First-principles data

1. non-crystalline InGaZnO4 formed by cooling at 270 kelvin per picosecond, O atom (bonded to 2 In and 1 Ga; 2.63 Å from the defect) at an O vacancy (charge 0; the missing O was bonded to 1 In and 2 Ga; nearest metals Ga at 1.4 Å, Ga at 1.5 Å, In at 2.3 Å, In at 3.3 Å and In at 3.7 Å): HSE06 on r2SCAN geometries (remark: such values missed their lab check; a learned potential made the glass; includes a lasting rearrangement of the glass) ¹⁷O quadrupolar coupling constant C_Q 4.45 MHz